crystal & space group & case & method & remark & result \\
\hline
In-Ga-O in the amorphous phase (In:Ga at. ratio 3:1) & - & O atom (bonded to 3 In; 3.45 Å from the defect) at an O vacancy holding one H (charge -1; as H on metal; the missing O was bonded to 3 In and 1 Ga; nearest metals In at 1.9 Å, In at 2.0 Å, Ga at 2.1 Å, In at 2.7 Å and Ga at 3.7 Å) & LAK on r2SCAN geometries & such values missed their lab check; a learned potential made the glass; it may ionize in a larger cell; metals trap two of the electrons, and in HSE06 such forms are almost never as stable as charge +1; the sign means little, as η is near 1 & nuclear quadrupole coupling constant C_Q of ¹⁷O -2.49 MHz \\
monoclinic ZrO2 & P21/c & C on O's site, on the O site with 3 Zr neighbours at a mean 2.09 Å, net spin 2 μB at charge +2 and 1 μB at charge +1, in a metastable form at charge +2 & HISS & one charge is never the lowest (negative U); such values missed their lab check & vertical emission energy for radiative electron capture at charge state +2 1.70 eV; vertical photoionization energy for electron emission from charge state +1 3.81 eV \\
gas-phase reaction RuH2(PF3)4 → RuH2(PF3)3 + PF3 & - & - & a collision-limit estimate on r2SCAN-D4//PBE0-D3(BJ) & not checked against measurements & upper limit of log10 k∞ (k∞ in s⁻¹) at 200 °C -1.9; upper limit of log10 k∞ (k∞ in s⁻¹) at 300 °C 1.8; upper limit of log10 k∞ (k∞ in s⁻¹) at 400 °C 4.5 \\
one molybdenum adatom on a 1×1 commensurate titanium overlayer two atomic layers thick on Ta(110) & - & - & GGA-PBEsol & the program warned about an electronic state; the added element's arrangement is assumed & d$_{min}$(adatom–Ti) at the saddle point of the lowest-energy hopping path 2.22 Å; Δz from the clean surface's topmost atom, at the saddle point of the hop with the lowest activation energy 1.56 Å; absolute Hirshfeld spin moment of the adatom at the saddle point of the easiest hop 0.01 μ_B \\